Computed values

Crystal & System & Functional & Remark & Net Ru growth per cycle (300 °C) [atoms/nm²] \\
\hline
Ru deposition on an Ru(0001) substrate by thermal ALD with sequential exposures to Ru(C(CH2)3)(CO)₃ and (CH₃)₂NNH₂ & doses: 10 Pa for 2 s then 100 Pa for 10 s, with 5 s purges, tmm: trimethylenemethane & a mean-field microkinetic model on rev-vdW-DF2 (worse than guessing on published processes) & this model missed its lab check; the model has no sink for the precursor's carbon, so any that stays limits growth; self-limited growth, with solid C favoured & 0.22 \\